{"compound": "gas-phase dissociation Ga(MeCp) → Ga + MeCp", "method": "PBE0-D3(BJ)//ωB97X-D3(BJ)", "remark": "not checked against measurements", "bond cleavage energy at 0 K [eV]": 3.48}
{"compound": "α-In₂Se₃-structured Ga₂Se₃ single layer", "system": "at +4% biaxial strain, uniform polarization reversal at fixed lattice, starting with the fourfold metal below and sixfold above, s is the path length over all atoms", "method": "r2SCAN+rVV10", "remark": "not checked against measurements", "change in electrostatic potential from the vacuum below to the vacuum above at s = 0.29 Å along the path [V]": -1.12, "change in electrostatic potential from the vacuum below to the vacuum above at s = 0.58 Å along the path [V]": -1.00, "change in electrostatic potential from the vacuum below to the vacuum above at s = 0.78 Å along the path [V]": -0.90, "change in electrostatic potential from the vacuum below to the vacuum above at s = 1.12 Å along the path [V]": -0.67, "change in electrostatic potential from the vacuum below to the vacuum above at s = 1.45 Å along the path [V]": -0.48, "change in electrostatic potential from the vacuum below to the vacuum above at s = 1.79 Å along the path [V]": -0.32}
{"compound": "bare W(110) slab", "system": "bis(cyclopentadienyl)dihydridomolybdenum adsorbed on a full inhibitor layer of acetylacetone (enol) (bound by Hacac → C5H7O2* + ½ H2; 2.7 per nm²), 1.48 nm² cell", "method": "r2SCAN+rVV10", "minimum molecule–inhibitor H–H distance [angstrom]": 2.06, "z-position of the precursor Mo relative to the top heavy atom of the undisturbed layer [angstrom]": 3.5, "net Bader charge of the adsorbed molecule [e]": 0.00}
{"compound": "monoclinic hafnium(IV) oxide", "system": "interstitial lithium atom (Liᵢ), charge 0, spin 1/2, about C1 symmetry, nucleus: Hf with 7 O at 2.05 to 2.26 Å and 1 Li at 2.43 Å, with the most spin", "method": "r2SCAN on HSE06 geometries", "remark": "this charge is never the stable one", "∫(ρ↑ − ρ↓) dV over the atom's Voronoi cell [electrons]": 0.274}
{"compound": "I41/amd TiO₂ (anatase) as a freestanding (100) slab 8 cation layers thick", "system": "2×1 cell, with 7 H2O taken up on each face per 72 Å² cell", "method": "r2SCAN+rVV10", "remark": "not checked against measurements", "effective coordination number (ECoN) of cation layer 1, counted from the surface (average of the two surfaces)": 5.5, "effective coordination number (ECoN) of cation layer 2, counted from the surface (average of the two surfaces)": 5.9, "effective coordination number (ECoN) of cation layer 3, counted from the surface (average of the two surfaces)": 5.9, "effective coordination number (ECoN) of cation layer 4, counted from the surface (average of the two surfaces)": 6.0}
{"compound": "single MoS₂ sheet", "system": "one impact of a neutral 25 eV He atom, incident along the normal, on a line that passes 1.44 Å from S at the top and 1.89 Å from S at the top, slab at 0 K, depths below the host's highest atom, negative above it", "method": "r2SCAN molecular dynamics", "remark": "one trajectory, not a mean", "potential energy change ΔV at 10.3 fs along the trajectory [eV]": 6.43, "potential energy change ΔV at 12.5 fs along the trajectory [eV]": 6.77, "potential energy change ΔV at 17 fs along the trajectory [eV]": 6.59, "potential energy change ΔV at 21.3 fs along the trajectory [eV]": 2.88, "potential energy change ΔV at 23.2 fs along the trajectory [eV]": 1.19, "potential energy change ΔV at 27.1 fs along the trajectory [eV]": 0.45}
{"compound": "reduced-density amorphous InGaZnO₄ (ρ = 5.24 g cm⁻³)", "system": "Ga atom (bonded to 4 O at 1.80 to 1.91 Å), defect-free, quenched sample 6", "method": "HSE06 on r2SCAN geometries", "remark": "such values missed their lab check; a learned potential made the glass", "⁷¹Ga quadrupole coupling C_Q (eQV_zz/h) [MHz]": -20.3}
{"compound": "CuAu-type In₀.₅Ga₀.₅As", "system": "arsenic interstitial (Asᵢ), an ordered alloy, in its lowest form at each charge", "method": "HSE", "remark": "not checked against measurements", "minimum eigenvalue of the elastic dipole tensor P(q = +1), electron chemical potential at the VBM (positive for a defect that expands the host) [eV]": 6.2, "median eigenvalue of Pij for q = +1 and EF = Ev (positive = lattice expansion) [eV]": 10.5, "maximum principal elastic dipole, charge +1, EF − E_VBM = 0 (positive for expansion) [eV]": 20.5}
{"compound": "biaxially strained (−3.0%) clean Si(001)-(2×1)", "system": "reaction N (adatom) + Si (top layer) → N (top layer) + Si (adatom) (an adatom's exchange into the top layer), 2.22 nm² cell", "method": "RPBE//r2SCAN+rVV10", "remark": "not checked against measurements", "Ea [eV]": 0.86, "reverse barrier [eV]": 0.87}
{"compound": "C₂H₅ on tetragonal MoSi₂(112) with Si termination", "method": "optB88-vdW//rev-vdW-DF2", "remark": "the same calculation in rev-vdW-DF2 missed its lab check", "ΔE_form (ref. CH₄(g) and H₂(g)) [eV]": 0.18}
{"compound": "CH3CH(CH3)CH3 adsorbed on N/Ti-terminated TiN(100)", "method": "r2SCAN+rVV10//rev-vdW-DF2", "remark": "the same calculation in rev-vdW-DF2 missed its lab check", "adsorption energy, with more negative values meaning stronger binding [eV]": -0.49, "ΔE_form (ref. CH₄(g) and H₂(g)) [eV]": 1.66}
{"compound": "c-boron nitride", "system": "iron at the boron position (Fe_B), charge +1, no free-carrier scattering", "method": "r2SCAN + T-matrix and Boltzmann transport", "remark": "this method missed its lab check on dopants that give free carriers; the defect's scattering is probably a little low", "kL (300 K, defect conc. 1e17 cm⁻³) [W/m-K]": 811, "phononic thermal conductivity at 300 K with 1 × 10¹⁸ defects per cubic centimeter [W/m-K]": 785, "lattice thermal conductivity κl (300 K, 1e19 defects/cm³) [W/m-K]": 658, "phononic thermal conductivity at 300 K with 1 × 10²⁰ defects per cubic centimeter [W/m-K]": 369, "phonon thermal conductivity at 300 K and a defect density of 1 × 10²¹ cm⁻³ [W/m-K]": 125}
{"compound": "ZnTe", "space_group": "F-43m", "system": "N on Te's site next to interstitial H, charge 0, C3v symmetry, local vibrational mode: the 3rd highest of 5, 2-fold degenerate", "method": "r²SCAN", "fractional contribution of the defect's nitrogen atom to the kinetic energy of the mode": 0.83, "fractional contribution of the defect's hydrogen atom to the kinetic energy of the mode": 0.07, "mode KE fraction on one Zn at 2.00 Å from defect N (max. of 3 values)": 0.03, "kinetic energy fraction of the mode localized on the 2nd largest contributor of the 3 Zn neighbors at 2.00 Å from the defect N": 0.03, "kinetic energy fraction of the mode localised on the 3rd largest contributor of the 3 Zn neighbours at 2.00 Å from the defect N": 0.03}
{"compound": "zinc-blende AlAs", "space_group": "F-43m", "system": "interstitial N", "method": "r2SCAN with HSE06 band edges", "remark": "a lower state may be missing", "transition level ε(+/0) measured from the VBM [eV]": 0.32, "transition level ε(+/0) measured down from the CBM [eV]": 1.77, "transition level ε(0/-) measured from the VBM [eV]": 1.23, "transition level ε(0/-) measured down from the CBM [eV]": 0.86, "transition level ε(-/3-) measured from the VBM [eV]": 1.69, "transition level ε(-/3-) measured down from the CBM [eV]": 0.40}
{"compound": "gas-phase reaction Al(CH3)3 + Si(NH2)(OSiH3)3 → Al(CH3)2(NH2) + Si(CH3)(OSiH3)3", "system": "second reactant: a molecular model of an amino group on oxide; surface modeled: silicon oxynitride", "method": "ωB97X-D3(BJ)", "reacting Al-C bond length in reactant 1 [angstrom]": 1.96, "Mayer bond order of the reacting Al-C bond in the first reactant": 1.05, "Hirshfeld charge q_Al in reactant 1 [e]": 0.59, "R_Si–N (reacting bond in reactant 2) [angstrom]": 1.70, "Mayer bond order in reactant 2 of the Si–N bond involved in the reaction": 1.31, "q_Hirshfeld(Si) at the reaction site in reactant 2 [e]": 0.58}
{"compound": "wurtzite-structure GaN", "system": "(0001) film at +2% biaxial strain", "method": "r²SCAN", "remark": "not checked against measurements", "thickness-mode electromechanical coupling coefficient kt² [%]": 2.6}